Formula & Space group & System & Method & Remark & ΔE_seg = E(site nearest fault plane) − E(bulk hexagonal site) [eV] & Segregation energy at the most stable site near the fault (relative to the bulk hexagonal site, negative if bound) [eV] \\
\hline
SiC & P63mc & O on Si's site at the double Shockley stacking fault (6,2) on (0001), 4H polytype, Zhdanov numbers counted towards the Si face, charge 0 & r2SCAN (VASP) & not checked against measurements & 0.002 & 0.001 \\